DFT results

DFT-r2SCAN gives an O atom (bonded to 1 In and 2 Ga at 1.84 to 2.18 Å) in reduced-density amorphous InGaZnO4 (ρ = 4.75 g cm⁻³) (pristine structure from quench run 2) (remark: such values missed their lab check; a learned potential made the glass) a quadrupole coupling C_Q of ¹⁷O of 4.07 MHz and a field-gradient asymmetry η of 0.73.